Calculated properties

A carbon substitutional on oxygen (C(O)) in bixbyite In2O3 (Ia-3) (charge +3, spin 1/2, about C1 symmetry, nucleus: In with 5 O at 2.04 to 2.33 Å, 3.8 Å from the atom with the most spin) was studied in HSE06 (remark: this charge is never the stable one), where its ¹¹⁵In nuclear quadrupole coupling constant equals 379 MHz, its EFG asymmetry parameter η equals 0.20, its integrated spin magnetization in the atom's Voronoi volume equals 0.036 electrons, its PAW-sphere s spin population of the atom equals 0.007 electrons, its p-orbital spin population in the atom's PAW sphere equals 0.003 electrons and its d-projected spin magnetization within the atom's PAW sphere equals 0.002 electrons.